Computed values

Cu3Au-type TiIr3, vanadium-on-Ir substitution, sublattice concentration 1/24
functional: r2SCAN+SOC
D(E) averaged from about 0.4 eV below to about 0.4 eV above EF: 0.696 states/eV per atom

Si6C [R3m], neutral Si-on-C antisite (site 1 of 2), 42-atom cell
functional: GFN1-xTB (tight binding)
D(E) averaged from about 0.4 eV below to about 0.4 eV above EF: 0.111 states/eV per atom

intermetallic MnFe5Pd2 [Pmmm, orthorhombic], neutral Pd vacancy, 32-atom supercell
functional: PBEsol
D(E) averaged from about 0.4 eV below to about 0.4 eV above EF: 0.986 states/eV per atom
spin polarization near EF: -33.88 %
net spin magnetic moment per cell: 70.13 Bohr magnetons
maximum spin magnetic moment on a single atom: 3.398 Bohr magnetons

NbSn2PtTe2Se6 [P-1, triclinic]
functional: rev-vdW-DF2
D(E) averaged from about 0.4 eV below to about 0.4 eV above EF: 0.497 states/eV per atom

InGaNAs [Cm, monoclinic], neutral Ga on the In site (next to 1 As and 3 N), 32-atom supercell
functional: r2SCAN
D(E) averaged from about 0.4 eV below to about 0.4 eV above EF: 0.111 states/eV per atom

titanium iron arsenide (Ti4Fe2As3) [Amm2, orthorhombic]
functional: PBEsol
D(E) averaged from about 0.4 eV below to about 0.4 eV above EF: 0.805 states/eV per atom
spin polarization near EF: -15.30 %
shear modulus (VRH average): 74.04 GPa
Hill Young's modulus EH: 193.6 GPa
maximum spin magnetic moment on a single atom: 1.120 Bohr magnetons
Poisson's ratio νH in the Hill approximation: 0.308

intermetallic Y2AuZn7 [C222, orthorhombic]
functional: SG4
D(E) averaged from about 0.4 eV below to about 0.4 eV above EF: 0.527 states/eV per atom

Ti4TaV3Si8 [Pmm2], neutral Ti vacancy (site 3 of 4), 32-atom cell
functional: rev-vdW-DF2
D(E) averaged from about 0.4 eV below to about 0.4 eV above EF: 0.659 states/eV per atom

Sc2PTe2, 2D form
functional: SG4
D(E) averaged from about 0.4 eV below to about 0.4 eV above EF: 0.497 states/eV per atom

NbSnPt2S8 [C2/m], neutral Sn-on-Pt antisite, 24-atom cell
functional: optB88-vdW
remark: doubtful: the cells may differ in a second way, such as a distortion that only some of them made, so their differences needn't come from the stated change
D(E) averaged from about 0.4 eV below to about 0.4 eV above EF: 0.203 states/eV per atom

RhNi5In3Sn3 [Pmm2], Ga substituting for Sn (next to 3 In, 4 Ni and 2 Rh), 1 in 6
functional: HSE06
D(E) averaged from about 0.4 eV below to about 0.4 eV above EF: 0.343 states/eV per atom

intermetallic CaHfNi2 [P4/mmm, tetragonal]
functional: r2SCAN
D(E) averaged from about 0.4 eV below to about 0.4 eV above EF: 0.611 states/eV per atom